HSE06, corrected for spin-orbit coupling run on mullite-type PbAlO(BO3) finished: calculated band gap = 3.99 eV